With DFT (r2SCAN), we obtain for the O_i–O_i defect pair in ruthenium monoaluminide (RuAl) [#221] (CsCl type structure, 108-site supercell, 2.38 Å apart, sharing 1 host neighbour, each O beside 2 Al and 2 Ru) (remark: not checked against measurements; the interaction reaches far, so further shells and periodic images may matter) a binding energy (positive if they attract) of -0.299 eV.

Calculations on one V atom on free-standing graphene with a divacancy whose 4 rim atoms are replaced by O with rev-vdW-DF2 on r²SCAN+rVV10 geometries (remark: the same calculation in r2SCAN+rVV10 missed its lab check) yield a binding energy (at its deepest site, against the free atom, positive if bound) of 3.33 eV, an energy relative to the free atom (at the transition state for passing through) of -1.88 eV, an energy relative to an adatom on the pristine sheet (at its deepest site) of -2.06 eV and an energy relative to an adatom on the pristine sheet (at the transition state for passing through) of -0.62 eV.

Calculations on a single Ru adatom on substrate-free graphene with a Stone-Wales defect with r²SCAN+rVV10 (remark: this method missed its lab check) yield a binding energy (at its deepest site, against the free atom, positive if bound) of 2.38 eV, an energy relative to the free atom (at the transition state for passing through) of 0.56 eV, an energy relative to bulk Ru (at its deepest site) of 4.29 eV, an energy relative to bulk Ru (at the transition state for passing through) of 7.23 eV, an energy relative to an adatom on the pristine sheet (at its deepest site) of -0.94 eV and an energy relative to an adatom on the pristine sheet (at the transition state for passing through) of 2.00 eV.

With r²SCAN+rVV10, we obtain for one Rh atom on free-standing monolayer h-BN with a single N vacancy (remark: this method missed its lab check) a binding energy (at its deepest site, against the free atom, positive if bound) of 7.37 eV, an energy relative to the free atom (at the transition state for passing through) of -3.24 eV, an energy relative to bulk Rh (at its deepest site) of -1.59 eV, an energy relative to bulk Rh (at the transition state for passing through) of 2.55 eV, an energy relative to an adatom on the pristine sheet (at its deepest site) of -6.37 eV and an energy relative to an adatom on the pristine sheet (at the transition state for passing through) of -2.24 eV.